crystal	symmetry	case	functional	remark	surface energy per unit area [J/m²]
(113)-oriented CeZrIn6 surface	P4/mmm, No. 123	-	PBEsol	-	0.94
Ba3PdBi2	Pnma	(100) surface	r2SCAN+rVV10	may be polar	0.67
(118)-oriented ZrGaGe surface	I41/amd, No. 141	-	r2SCAN	-	1.31
(321)-oriented Th3Ni3Sb4 surface	I-43d, No. 220	non-spin-polarized	r2SCAN+rVV10	may be polar	1.62
Sr3Ga2O6	I4/mmm	(100) surface	r2SCAN	-	0.98
(0001)-oriented Na2Mg5InSn2 surface	P63/mmc, No. 194	-	r2SCAN	-	0.20
(102)-oriented NaBi2FeO6 surface	P21, No. 4	-	r2SCAN+U	-	0.78
(102)-oriented Ru2VIn surface	P4/mmm, No. 123	-	r2SCAN	-	2.06
CrCoP	Pnma	(100) surface	r2SCAN	-	1.96
BaBiO(BO3)	Pnma	(201) surface	r2SCAN+rVV10	-	0.59
CuCd2GaSe4	I-42m	(102) surface	r2SCAN+rVV10	-	0.52
(10-11)-oriented LiAgTiF6 surface	P-31c, No. 163	-	r2SCAN	-	0.32
(01-1)-oriented NbSe2Br2 surface	P-1, No. 2	-	r2SCAN+rVV10	-	0.26
(021)-oriented WSi15C16 surface	Cm, No. 8	-	r2SCAN	-	2.56
(001)-oriented Ag8Sn3WTe4S8 surface	Cm, No. 8	-	r2SCAN+rVV10	-	0.44
Sc3InS6	I41/amd	(001) surface	r2SCAN	-	0.39